crystal & space group & system & functional & remark & ionisation energy [eV] \\
\hline
Al$_2$BaS$_4$(100) surface & P4/nbm & d$_{slab}$ = 15.3 Å & rev-vdW-DF2 & - & 6.36 \\
At$_4$MgSn & - & point defect $\mathrm{V_{At}}^{0}$ (next to 1 Mg and 2 Sn) in a sheet, 36-site supercell & PBEsol & - & 4.30 \\
AsLiSSe(010) surface & Cm & d$_{slab}$ = 5.3 Å & TASK & - & 5.28 \\
ClOTl & Pmmn & sheet, 3L & LDA & - & 7.61 \\
BeO(0001) surface & P6$_3$/m & d$_{slab}$ = 5.5 Å & HSE06 & - & 8.61 \\
AgFrS(100) surface & Cmcm & d$_{slab}$ = 10.7 Å & mTASK & - & 3.88 \\
CuSbSe$_3$Sn(010) surface & P2$_1$/m & d$_{slab}$ = 8.0 Å & HSE12s & - & 5.32 \\
In$_8$S$_2$Se$_5$Te & Pm & sheet, 1-layer & r2SCAN+D3(BJ) & doubtful & 6.06 \\
MgCd3ZnTe5 & R3m & (11-20) surface, 6.8 Å film & HSE06 & - & 5.85 \\
orthorhombic perovskite CaO$_3$Ti(001) surface & - & d$_{slab}$ = 5.3 Å & r²SCAN & - & 6.24 \\
Cl$_4$CuLi$_3$(11-20) surface & R3m & d$_{slab}$ = 9.5 Å & r2SCAN+D3(BJ) & - & 5.16 \\
I$_6$Mg$_2$V & P-31m & sheet, 2L & HSE06+D3 & - & 6.46 \\